DFT results

tetragonal SrTiNiAs2 [I-4m2] was studied in optB86b-vdW, where its cell volume per atom equals 20.0 Å³ per atom.
Within WC, tetragonal NaLi2AuI4 [I-42m] is found to have a C13 of 18.13 GPa, a C33 of 18.52 GPa, a C44 of 5.04 GPa, a ν_VRH of 0.447, a longitudinal wave velocity of the polycrystalline aggregate of 2.194 km s⁻¹ and an aggregate shear-wave velocity VS of 0.682 km s⁻¹.
IrRuSi2 [Pmn21] was studied in DFT (PBEsol), where its formation energy per atom equals -0.71 eV atom⁻¹.
Within DFT (PBEsol), monoclinic Ta2PdAuAl2 [C2/m] is found to have an incompressibility of 196 GPa.